Calculated properties

When the (10-13) surface of Ho3N2 (holmium nitride) [P-3m1] is calculated with DFT (r2SCAN), the workfunction is 2.7 eV.
We ran DFT (r2SCAN) on the (10-12) surface of Y5MgIn3 intermetallic [P6_3/mcm] and found that its workfunction is 3.5 eV.
We ran DFT (r2SCAN) on the (101) surface of HoFeCo intermetallic [Imma] and found that its workfunction is 2.8 eV.
We ran DFT (r2SCAN) on the (001) surface of Nb2Se (niobium selenide) [C2/m] and found that its workfunction is 3.6 eV.
When the (20-21) surface of hexagonal Mn3Ge [P63/mmc] is calculated with DFT (r2SCAN), the workfunction is 4.2 eV.
We ran r2SCAN+rVV10 on the (10-17) surface of Sm2Ga2Te (samarium gallium telluride) [R-3m] and found that its workfunction is 3.4 eV.
We ran DFT (r2SCAN) on the (210) surface of WGe2 (tungsten digermanide) [Pnma] and found that its workfunction is 4.6 eV.
When the (01-15) surface of Rh4Cu [R-3m] is calculated with DFT (r2SCAN), the workfunction is 5.1 eV.
When the (100) surface of InBi (indium bismuthide) [Fm-3m] is calculated with r2SCAN+rVV10, the workfunction is 4.3 eV.
When the (113) surface of SrAg6Sn2 [P4/mmm] is calculated with DFT (r2SCAN), the workfunction is 4.0 eV.
When the (101) surface of Pr2Ni3Ge5 (praseodymium nickel germanide) [Ibam] (no spin) is calculated with DFT (r2SCAN), the workfunction is 3.9 eV.
When the (103) surface of SrMgBi2 intermetallic [I4/mmm] is calculated with DFT (r2SCAN), the workfunction is 3.2 eV.